PBEsol run on Au7Ag2 (P-31m), (0001) surface, 14.2 Å film finished: surface energy = 0.91 J/m²
r2SCAN run on ordered Cd0.25Zn0.75S (R3m), neutral vacancy on the S sublattice (V(S)) (site 1 of 4), 32-atom cell, μ_i = μ_i(pure element) finished: formation energy = 4.14 eV
HISS run on Ba2Nb5O9 (P4/mmm), F atom occupying an O lattice site (F(O)) (site 4 of 4), 1 in every 18 substituted finished: density of states within about 0.4 eV of the Fermi level = 0.122 states/eV per atom
r2SCAN run on (1 0 0)-oriented Ti2WSi2 surface (P4/mbm), 9.7 Å thick finished: density of states within about 0.2 eV of the Fermi level = 0.721 states/eV per atom
PBEsol run on (11-20)-oriented ordered Na0.5Li0.5O surface (P6_3/mmc), 8.2 Å thick finished: electron affinity = 2.07 eV
PBEsol run on KRb5Br6 (Cm) finished: volume = 39.2 Å³ per atom
PBEsol run on yttrium hexaboride (Pm-3m), F atom occupying a B lattice site (F(B)), 1 in every 24 substituted finished: lattice constant a = 4.119 Å, mean distance from the doped site to its 5 nearest neighbours = 2.193 Å, change in volume per atom = 2.605 %
r2SCAN run on InSb (P3m1), Re substituting for In, 1 in 18 (remark: doubtful: the moment doesn't fit the electron count, so bands are partly filled on this k-mesh) finished: net spin moment of the cell = 0.750 μB, largest spin moment on one atom = 0.437 μB